First-principles data

Crystal  Space group  System  Theory  Result
CuIn  P-6m2  -  LAK  mean density of states in a window of roughly ±0.2 eV centred on EF 0.288 states/eV per atom
SnGe  I-4m2  uniaxial strain ∥ [110]: +3.6%  DFT (PBEsol)  mean density of states in a window of roughly ±0.2 eV centred on EF 0.447 states/eV per atom; mean Fermi velocity ⟨vF⟩ 12.51 10⁵ m/s; axial stress under uniaxial loading (tensile positive) 3.272 GPa
ZnAl  Pm-3m  -  revPBE  mean density of states in a window of roughly ±0.2 eV centred on EF 0.374 states/eV per atom; mean Fermi velocity ⟨vF⟩ 16.98 10⁵ m/s
tantalum (Ta)  Fm-3m  -  DFT (PBEsol)  mean density of states in a window of roughly ±0.2 eV centred on EF 1.197 states/eV per atom; mean Fermi velocity ⟨vF⟩ 5.741 10⁵ m/s; ΔE relative to P42/mnm 256.0 meV per atom
NiMoP2  P63/mmc  -  DFT (PBE)  mean density of states in a window of roughly ±0.2 eV centred on EF 0.309 states/eV per atom
Ti2AgCu  P4mm  [001]–[100] shear strain: +2.25%  DFT (PBE)  mean density of states in a window of roughly ±0.2 eV centred on EF 0.611 states/eV per atom; mean Fermi velocity ⟨vF⟩ 3.586 10⁵ m/s; E(ε) − E(0) 2.070 meV per atom; stress in shear 1.847 GPa
SnSi3C2Ge2  Cmm2  under 2.5 GPa  r2SCAN meta-GGA  mean density of states in a window of roughly ±0.2 eV centred on EF 0.192 states/eV per atom
Zr3MoN4  Cmmm  +0.75% uniaxial strain along [010]  DFT-LDA  mean density of states in a window of roughly ±0.2 eV centred on EF 0.312 states/eV per atom
tetragonal WSi2  I4/mmm  -1.5% biaxial strain in the (100) plane  WC  mean density of states in a window of roughly ±0.2 eV centred on EF 0.085 states/eV per atom
Ta2W3CN4  Cm  -  DFT (PBE)  mean density of states in a window of roughly ±0.2 eV centred on EF 0.352 states/eV per atom
FeCo2  P-6m2  -  r2SCAN meta-GGA  mean density of states in a window of roughly ±0.2 eV centred on EF 1.009 states/eV per atom; spin polarization P close to the Fermi level -75.24 %; largest local spin magnetic moment μ_spin 2.622 μB
Ni2GeSi  Pmm2  under biaxial strain of +2% in the (001) plane, other dimensions fixed  DFT (PBEsol)  mean density of states in a window of roughly ±0.2 eV centred on EF 0.325 states/eV per atom; mean Fermi velocity ⟨vF⟩ 5.672 10⁵ m/s; average in-plane stress (σxx + σyy)/2 (tensile > 0) 6.524 GPa
Cr3RuAs4  P2/m  -  r2SCAN meta-GGA  mean density of states in a window of roughly ±0.2 eV centred on EF 0.442 states/eV per atom; spin polarization P close to the Fermi level 40.98 %; largest local spin magnetic moment μ_spin 2.820 μB
iridium ditelluride (IrTe2)  C2/m  ε_biax = +2% in the (001) plane  PW91  mean density of states in a window of roughly ±0.2 eV centred on EF 0.238 states/eV per atom; E(ε) − E(0) 10.60 meV per atom; average in-plane stress (σxx + σyy)/2 (tensile > 0) 3.297 GPa
SnZrWSe6  P3m1  -  PBE+rVV10L  mean density of states in a window of roughly ±0.2 eV centred on EF 0.232 states/eV per atom
Ta2SiGe  Pmmm  -  DFT (PBE)  mean density of states in a window of roughly ±0.2 eV centred on EF 0.429 states/eV per atom; mean Fermi velocity ⟨vF⟩ 7.737 10⁵ m/s